With r2SCAN, we obtain for N on C's site at the C core of the 90° Shockley partial in SiC (F-43m) (Burgers vector 1/6⟨112⟩, line along ⟨110⟩, glide plane (111), core structure: glide set, with the double-period reconstruction, one defect per 12.3 Å of line) a distance from N to its nearest atom (in the bulk, charge +1) of 1.91 Å and a Löwdin charge of N (in the bulk, charge +1) of -0.86 e.